Calculated properties

compound; space group; theory; DOS effective mass of electrons mde [m0]; effective electron mass mn* in the direction of lowest mass [m0]; heaviest principal electron mass [m0]; energy of the next band above the CBM at the same k-point, relative to the CBM [eV]; hole density-of-states effective mass [m0]; minimum eigenvalue of the hole effective-mass tensor [m0]
Cr2S2IBr; Pmm2; r2SCAN+rVV10; 2.79; 0.25; 32.93; 0.01; 1.16; 0.56
pirquitasite (SnZnAg2S4); I-4; r2SCAN+rVV10; 0.16; 0.15; 0.18; 1.91; 0.83; 0.50
Mn2ThSiAs4; I-42m; r2SCAN; 0.41; 0.30; 0.51; 0.53; 2.78; 0.62
pyrochlore Sn2La2O7; -; r2SCAN; 0.36; 0.37; 0.37; 1.87; 4.34; 1.97
hexagonal antiperovskite Ba3SbN; P6_3/mmc; r2SCAN+rVV10; 0.75; 0.31; 1.36; 0.00; 0.33; 0.19
kyawthuite (BiSbO4); -; r2SCAN; 1.38; 0.45; 4.30; 0.80; 4.08; 1.26
PbSb2O6; P-31m; r2SCAN; 0.43; 0.39; 0.59; 3.04; 1.17; 0.52
cesium thallium vanadium oxide (Cs2Tl2V2O7); P-3m1; r2SCAN; 3.72; 1.09; 42.43; 0.00; 0.78; 0.58